Simulation summary

Compound	Symmetry	System	Method	Remark	Result	measured
Na$_2$CsNbO$_4$	I-42m	-	GAM	doubtful	hole mass (harmonic mean over directions) 2.765 m_e	-
Y2LuAlO6	R-3	-2% biaxial strain in the (10-10) plane	SevenNet-l3i5+D3(BJ) (machine-learned potential)	-	volume 12 Å³ per atom	-
zirconium disulfide	P6$_3$mc	-	GLLB-SC	-	calculated band gap 2.3 eV	ZrS2 (P-3m1): band gap = 1.7 eV
SrZrP2O8	C2/m	on the lattice of SrZrAs2O8	r2SCAN+D3(BJ)-ATM	-	calculated smallest direct gap 4.454 eV	-
marcasite-type RuAs2	Pnnm	+3% uniaxial strain along [001], other dimensions held	DFT-LDA	-	energy relative to the unstrained cell 11.57 meV/atom; uniaxial stress, positive in tension 7.667 GPa	-
KRbLaYTe$_4$	P2/m	ε$_{biax}$ = -1.6% in the (001) plane	GGA-PBEsol	-	lowest optical phonon at the zone centre (negative if imaginary) 44.48 cm⁻¹	-
MgCd5Se2Te4	P3m1	-	GGA-PBEsol	-	bulk modulus 43 GPa	-
CsSnH	Ama2	-	PET-OMAD-S (machine-learned potential)	-	volume 32 Å³ per atom	-
L12 Pd$_3$Sn	-	ε$_{biax}$ = +2% in the (110) plane	HSE	-	calculated band gap 0.0 eV	-
Ti3In	I4/mmm	-1% uniaxial strain along [001]	DFT-LDA	-	lowest optical phonon at the zone centre (negative if imaginary) 137.0 cm⁻¹	-
TiSiSb	P4/nmm	-	GGA-PBEsol	-	volume 17 Å³ per atom	-
AsScSeTe2	R-3m	-	optPBE-vdW	-	energy of formation -0.7 eV per atom	-
Ca$_2$BN$_2$Br	R-3m	in the Ca$_2$BN$_2$Cl lattice	HSE	-	calculated band gap 4.2 eV	-
In$_3$Al$_3$P$_2$Sb$_4$	P3m1	under 6 GPa pressure	DFT-LDA	-	volume 26 Å³ per atom	-
Ti3Se3S2Te	P1	-	rev-vdW-DF2	-	density of states within about 0.2 eV of the Fermi level 0.333 states/eV per atom	-
TiMoNiAu	P4mm	-	r2SCAN-L	-	volume 15 Å³ per atom	-
PbGaAlS$_4$	P4/nbm	-	CAM-B3LYP	-	bulk modulus 40 GPa	-
strontium chromate	I4$_1$/amd	-	GGA-PBEsol	-	lowest optical phonon at the zone centre (negative if imaginary) 62.37 cm⁻¹; mean electronic relative permittivity 3.397; mean lattice thermal conductivity at 300 K 4.211 W/(m K); lattice thermal conductivity across the c axis at 300 K 3.306 W/(m K); lattice thermal conductivity along the c axis at 300 K 6.021 W/(m K); mean lattice thermal conductivity at 300 K with a single isotope of each element 4.218 W/(m K)	-
Cs$_4$AuCuAs$_2$	C2/m	-	PET-MAD-S 1.6 (machine-learned potential)	-	shear modulus (Hill average) 7.05 GPa; Young's modulus (Hill average) 18.58 GPa; Poisson's ratio (Hill average) 0.318; longitudinal speed of sound in a polycrystal 2.205 km/s; transverse speed of sound in a polycrystal 1.139 km/s; elastic Debye temperature 115.0 K	-
1T-vanadium diselenide	P-3m1	-	r2SCAN+D3(BJ)	doubtful: the cell's symmetry or starting geometry may have kept it from a lower structure; without LO-TO splitting	top optical phonon 317 cm⁻¹	-
MoRh$_2$	Cmcm	-	OFR2	-	volume 14 Å³ per atom	-
AgSbS	C2/m	under 1.5 GPa pressure	GGA-PBEsol	without LO-TO splitting	top optical phonon 262 cm⁻¹	-
ordered Mg$_{0.5}$Hg$_{0.5}$S	R-3m	-	HSE	-	calculated smallest direct gap 3.023 eV	-
WRu$_3$Si$_4$	R3	in the WRu$_3$Ge$_4$ lattice	r²SCAN	-	mean distance to the nearest neighbour 2.416 Å; mean distance from the Si site to its 13 nearest neighbours 2.817 Å	-